Q: What does ωB97M-V//ωB97X-D3(BJ) give for gaseous Zn(dmae) (name: (2-dimethylaminoethoxo)zinc) (remark: not checked against measurements; the ion is at best metastable)?
A: The AIE is 6.55 eV.

Task: estimate the ωB97M-V//ωB97X-D3(BJ) result for gaseous GaCl(OSiH3) (name: chloro(siloxo)gallium) (remark: not checked against measurements).
Answer: AIE 7.83 eV

Task: estimate the B2GP-PLYP-D3(BJ)//ωB97X-D3(BJ) result for gaseous LaCl (name: lanthanum monochloride) (remark: not checked against measurements; a ground state's spin is unsure).
Answer: AIE 5.70 eV

Task: estimate the ωB97M-V//ωB97X-D3(BJ) result for gaseous Zr(vinyl)3 (name: trivinylzirconium) (remark: not checked against measurements).
Answer: adiabatic IP (cation undergoes rearrangement) 5.68 eV

Q: What does ωB97M-V//ωB97X-D3(BJ) give for gaseous CoCl2(C2H4) (name: dichloro(ethylene)cobalt) (remark: not checked against measurements; a ground state's spin is unsure)?
A: The AIE is 9.56 eV.

Q: What does ωB97M-V//ωB97X-D3(BJ) give for gaseous CF2CFCF (remark: not checked against measurements)?
A: The AIE is 9.08 eV.

Q: What does B2GP-PLYP-D3(BJ)//ωB97X-D3(BJ) give for gaseous AlMeCl (name: chloro(methyl)aluminium)?
A: The AIE is 6.91 eV.

Q: What does PBE0-D3(BJ)//ωB97X-D3(BJ) give for gaseous CBr (name: bromomethylidyne radical)?
A: The AIE is 8.92 eV.

Q: What does ωB97M-V//ωB97X-D3(BJ) give for gaseous Ta(NH2)2 (name: diamidotantalum) (remark: not checked against measurements; a ground state's spin is unsure)?
A: The AIE is 6.50 eV.

Task: estimate the ωB97M-V//ωB97X-D3(BJ) result for gaseous Ag (name: silver atom) (remark: not checked against measurements).
Answer: AIE 7.26 eV

Task: estimate the ωB97M-V//ωB97X-D3(BJ) result for gaseous C9H13 (SMILES CC1=C(C)C(C)=C(C)[CH]1) (remark: not checked against measurements; a ground state's spin is unsure).
Answer: AIE 7.14 eV

Task: estimate the ωB97M-V//ωB97X-D3(BJ) result for gaseous ZnCl(AsH3) (name: (arsine)chlorozinc) (remark: not checked against measurements).
Answer: AIE 6.25 eV

Q: What does ωB97M-V//ωB97X-D3(BJ) give for gaseous La(SH) (name: (sulfanyl)lanthanum) (remark: not checked against measurements; spin-contaminated)?
A: The AIE is 5.61 eV, the E(neutral) − E(anion) with both at the neutral equilibrium geometry is 0.75 eV, the adiabatic EA is 0.79 eV and the E(neutral) − E(anion) at the anion's equilibrium geometry is 0.86 eV.

Task: estimate the r2SCAN-D4//ωB97X-D3(BJ) result for gaseous ZnEtBr (name: bromo(ethyl)zinc) (remark: not checked against measurements).
Answer: AIE 9.19 eV, adiabatic EA 0.39 eV and E(neutral) − E(anion) at the anion's equilibrium geometry 1.40 eV

Task: estimate the B2GP-PLYP-D3(BJ)//ωB97X-D3(BJ) result for gaseous AsH2(OtBu) (name: (tert-butoxy)arsine) (remark: not checked against measurements; the ion is at best metastable).
Answer: AIE 8.63 eV, adiabatic EA -0.30 eV and E(neutral) − E(anion) at the anion's equilibrium geometry 1.11 eV

Q: What does PBE0-D3(BJ)//ωB97X-D3(BJ) give for gaseous AlCl2(NC4H8) (name: dichloro(pyrrolidino)aluminium) (remark: not checked against measurements)?
A: The AIE is 7.93 eV, the adiabatic EA is 0.81 eV and the E(neutral) − E(anion) at the anion's equilibrium geometry is 1.89 eV.

Task: estimate the PBE0-D3(BJ)//ωB97X-D3(BJ) result for gaseous Mo(NMe2)3 (name: tris(dimethylamido)molybdenum) (remark: not checked against measurements; a ground state's spin is unsure).
Answer: AIE 5.66 eV

Task: estimate the ωB97M-V//ωB97X-D3(BJ) result for gaseous CoF4 (name: cobalt tetrafluoride) (remark: not checked against measurements; the double hybrid and the other functionals disagree; a ground state's spin is unsure).
Answer: AIE 14.16 eV

Task: estimate the ωB97M-V//ωB97X-D3(BJ) result for gaseous MgI2 (name: magnesium diiodide) (remark: not checked against measurements).
Answer: AIE 9.60 eV, E(neutral) − E(anion) with both at the neutral equilibrium geometry 0.53 eV, adiabatic EA 1.22 eV and E(neutral) − E(anion) at the anion's equilibrium geometry 1.90 eV

Task: estimate the ωB97M-V//ωB97X-D3(BJ) result for gaseous ScHEt (name: ethylhydridoscandium) (remark: not checked against measurements).
Answer: AIE 5.86 eV

Q: What does B2GP-PLYP-D3(BJ)//ωB97X-D3(BJ) give for gaseous PH2(CF3) (name: (trifluoromethyl)phosphine) (remark: not checked against measurements)?
A: The AIE is 10.16 eV.

Q: What does ωB97M-V//ωB97X-D3(BJ) give for gaseous Fe(C2H4)(CO)3 (name: tricarbonyl(ethylene)iron) (remark: not checked against measurements; far from the other functionals; a ground state's spin is unsure)?
A: The AIE is 6.47 eV.

Task: estimate the CCSD(T)//ωB97X-D3(BJ) result for gaseous BH2(NHtBu) (name: (tert-butylamino)borane) (remark: not checked against measurements).
Answer: AIE 9.41 eV

Task: estimate the r2SCAN-D4//ωB97X-D3(BJ) result for gaseous GaMe(NMe2)2 (name: bis(dimethylamido)(methyl)gallium) (remark: not checked against measurements).
Answer: AIE 6.99 eV